Calculated properties

With DFT-PBE, we obtain for the (001) face of diamond-cubic Ge (film thickness: 5.8 Å, termination: H) a surface energy referenced to the bulk and molecular H$_2$ of 0.555 J/m^2.
With r2SCAN+rVV10, we obtain for the (100) face of Si$_5$C (I$\bar{4}$m2, no. 119) (film thickness: 5.4 Å, termination: H) a surface energy referenced to the bulk and molecular H$_2$ of -0.159 J/m^2.
Calculations on the (11-20) surface of SiGe (P3m1) (8.0 Å film, hydrogen-capped) with PET-OMAD-S (machine-learned potential) yield a surface energy referenced to the bulk and molecular H$_2$ of 0.219 J/m^2.
Calculations on the (10-10) surface of 4H-SiC (P63mc) (8.1 Å film, hydrogen-capped) with DFT-PBE yield a surface energy referenced to the bulk and molecular H$_2$ of -0.092 J/m^2.
With DFT-PBE, we obtain for the (111) face of diamond cubic Sn (film thickness: 15.1 Å, termination: H) (remark: doubtful: it includes the strain energy of another functional's geometry) a surface energy referenced to the bulk and molecular H$_2$ of 0.335 J/m^2.
With vdW-DF, we obtain for the (10$\bar{1}$0) face of lonsdaleite (C) (P6$_3$/mmc, no. 194) (film thickness: 13.1 Å, termination: H) (remark: doubtful: it includes the strain energy of another functional's geometry) a surface energy referenced to the bulk and molecular H$_2$ of -0.438 J/m^2.
Calculations on the (100) face of SnGe (Pmna, no. 53) (film thickness: 8.6 Å, termination: H) with PET-MAD-S 1.6 (machine-learned potential) yield a surface energy referenced to the bulk and molecular H$_2$ of 0.439 J/m^2.
Calculations on the (111) surface of diamond cubic Si (Fd-3m) (6.3 Å film, hydrogen-capped) with DFT-PBEsol yield a surface energy referenced to the bulk and molecular H$_2$ of 0.131 J/m^2.
With PET-MAD-S 1.6 (machine-learned potential), we obtain for the (11$\bar{2}$0) face of SnSiGe$_2$ (R3m, no. 160) (film thickness: 4.1 Å, termination: H) a surface energy referenced to the bulk and molecular H$_2$ of 0.345 J/m^2.
With PET-MAD-S 1.6 (machine-learned potential), we obtain for the (010) face of SnSiGe (Cm, no. 8) (film thickness: 6.3 Å, termination: H) a surface energy referenced to the bulk and molecular H$_2$ of 0.385 J/m^2.